Computed values

- clean Mo(110), tetrakis(dimethylamido)hafnium adsorbed on a full inhibitor layer of acetic acid (bound by AcOH → C2H3O* + O* + ½ H2; 3.9 per nm²), 1.54 nm² cell, gas at 10 Pa: transition-state theory on r2SCAN+rVV10 (remark: not checked against measurements; with estimated vibrations) base-10 logarithm of the equilibrium fractional coverage of the intact adsorbate at 250 °C, without reactions -7.0